Computed values

PBE+U gives CsCrOF3 [Pbam] a net moment of 0.00 μB/atom. optB88-vdW predicts that CdMnSSe [No. 8] (under biaxial strain of -0.5% in the (001) plane) has a net moment of 1.25 μB/atom. PBE+D3(BJ) gives RuSbBr6 [No. 162] (lattice parameters set to RuIrBr6 values) a net moment of 0.10 μB/atom. PBEsol gives Li8VO6 [No. 148] a net moment of 0.07 μB/atom. HSE06 predicts that PbGeMo2Te6 [R3] has a net moment of 0.42 μB/atom. LDA+U gives Sb2CoFeO6 [No. 146] a net moment of 0.89 μB/atom. PBE predicts that Hf2Fe3Si [No. 194] has a net moment of 0.67 μB/atom. r2SCAN gives AgPtMnF6 [No. 9] a net moment of 0.00 μB/atom. vdW-DF-cx gives VPt2Se4Te2 [No. 164] (at 6 GPa) a net moment of 0.17 μB/atom. PBEsol gives Fe2Co2Ni3 [I4mm] a net moment of 1.48 μB/atom. r2SCAN gives Mn3Cu3Sn2 [No. 187] a net moment of 1.38 μB/atom. RPBE predicts that rhombohedral LaMnO3 has a net moment of 0.80 μB/atom.